DFT results

We ran GGA-PBEsol on In₂BiLaO₆ (space group No. 31) and found that its electron effective mass is 1.00 m₀.
When NaLi2Sc6Nb3N12 (space group Fmm2) is calculated with r2SCAN+D3(BJ), the electron effective mass is 0.53 m₀.
We ran r²SCAN on TaIn₃O₄ (space group No. 44) and found that its electron effective mass is 0.44 m₀.
When Cu₂TlCsCl₄ (space group No. 23) is calculated with r2SCAN+SOC, the electron effective mass is 1.05 m₀.
We ran r2SCAN+D4 on LuLa₃O₆ (space group No. 8) and found that its electron effective mass is 1.52 m₀.
We ran rev-vdW-DF2 on a nanosheet of PbAgI₃ (space group No. 36) (1 layer) and found that its electron effective mass is 0.43 m₀.
When Cd₂Mg₆KRbP₆ (space group No. 42) is calculated with DFT-LDA, the electron effective mass is 0.36 m₀.
When Mo2SSe2Te (space group Cm) is calculated with MGGAC, the electron effective mass is 0.67 m₀.